Computed values

Task: estimate the harmonic transition-state theory on r2SCAN+rVV10//rev-vdW-DF2 result for the reaction Ir(cod)(Cp)* → Ir(Cp)* + cod* on Ir(211) precovered with 7.7 O per nm² (1.82 nm² cell, cod: 1,5-cyclooctadiene) (remark: the same calculation in rev-vdW-DF2 missed its lab check on clean surfaces' barriers; may be too fast, as any rise to the separated fragments isn't counted).
Answer: log10 of the forward rate coefficient in s⁻¹ at 200 °C -3.8, log10 of the forward rate coefficient in s⁻¹ at 300 °C -0.6 and log10 of the forward rate coefficient in s⁻¹ at 400 °C 1.6

Q: What does harmonic transition-state theory on r2SCAN+rVV10//rev-vdW-DF2 give for the reaction Ru(dmbd)(CO)3* → Ru(CH3C(CH2)C(CH2)CH2)(CO)3* + H* on Al-terminated RuAl(100) precovered with 6.2 CH3 per nm² (1.61 nm² cell, dmbd: 2,3-dimethylbutadiene) (remark: the same calculation in rev-vdW-DF2 missed its lab check on clean surfaces' barriers; the barrier may be too high, as the path starts above the reactants' lowest state; may be too fast, as any rise to the separated fragments isn't counted)?
A: The log10 of the forward rate coefficient in s⁻¹ at 200 °C is -9.4, the log10 of the forward rate coefficient in s⁻¹ at 300 °C is -6.1, the log10 of the forward rate coefficient in s⁻¹ at 400 °C is -3.7 and the log10 of the reactive sticking coefficient at 300 °C, neglecting site blocking by the layer is -17.4.

Q: What does harmonic transition-state theory on optB88-vdW//rev-vdW-DF2 give for the reaction Ru(hfac)2(CO)2* → Ru(hfac)2(CO)* + CO* on Ru(0001) precovered with 0.6 hfac per nm² (1.59 nm² cell, hfac: hexafluoroacetylacetonate) (remark: the same calculation in rev-vdW-DF2 missed its lab check on clean surfaces' barriers; an adsorbed state may be short-lived; may be too fast, as any rise to the separated fragments isn't counted)?
A: The log10 of the forward rate coefficient in s⁻¹ at 200 °C is 10.6, the log10 of the forward rate coefficient in s⁻¹ at 300 °C is 11.2 and the log10 of the forward rate coefficient in s⁻¹ at 400 °C is 11.6.

Q: What does harmonic transition-state theory on RPBE//rev-vdW-DF2 give for the reaction H2O* → OH* + H* on Mo(321) precovered with 6.3 I per nm² (1.11 nm² cell)?
A: The log10 of the forward rate coefficient in s⁻¹ at 200 °C is 8.1, the log10 of the forward rate coefficient in s⁻¹ at 300 °C is 8.8, the log10 of the forward rate coefficient in s⁻¹ at 400 °C is 9.3 and the log10 of the backward rate constant in site⁻¹ s⁻¹ at 300 °C and unit coverages is 0.1.

Q: What does harmonic transition-state theory on r2SCAN+rVV10//rev-vdW-DF2 give for the elementary step PF<sub>2</sub>* + * → PF* + F* on Rh(100) (remark: the same calculation in rev-vdW-DF2 missed its lab check on barriers)?
A: The log10 of the forward rate coefficient in s⁻¹ at 200 °C is 8.0, the log10 of the forward rate coefficient in s⁻¹ at 300 °C is 8.8, the log10 of the forward rate coefficient in s⁻¹ at 400 °C is 9.4 and the log10 of the backward rate constant in site⁻¹ s⁻¹ at 300 °C and unit coverages is 2.1.